Simulation summary

| Formula | System | Theory | Hirshfeld spin density on H | Hirshfeld spin density on F |
|---|---|---|---|---|
| gaseous HCOF⁺ | doublet, cation of: formyl fluoride | ωB97X-D3(BJ) | 0.05 | 0.04 |